Simulation summary

HgCd6SeTe6 in R3m, no. 160 by TM => calculated band gap 0.20 eV
Pt2AuIn in P4/mmm by DFT (LDA) => formation enthalpy -0.34 eV per atom
Ru2O5 in C2/m by TM => average DOS within approximately ±0.2 eV of the Fermi level 0.406 states/eV per atom
Sn2PtSe6 in P-3m1, no. 164 by rev-vdW-DF2 => formation enthalpy -0.32 eV per atom
TaRhGe in F-43m, no. 216 by DFT-PBEsol => formation enthalpy -0.56 eV per atom
Ga2GeSe in I-42d, no. 122 by DFT-r2SCAN (remark: doubtful) => mean high-frequency relative permittivity 12.27, n_∞ (orientational average) 3.503
PbBrI in P21/m, no. 11, -2% equibiaxial strain in (100) by rVV10 => lowest zone-centre optic mode frequency (negative when imaginary) 19.60 cm-1
K3MgCdBiO6 in C2, no. 5 by HSEsol => calculated minimum vertical band gap 3.159 eV, isotropic shear modulus μ (Hill approximation) 50.03 GPa, Young's modulus E in the Hill approximation 127.2 GPa, isotropic Poisson ratio (VRH) 0.271, v_L (polycrystal) 5.372 km s⁻¹, transverse elastic wave velocity in the polycrystal 3.009 km s⁻¹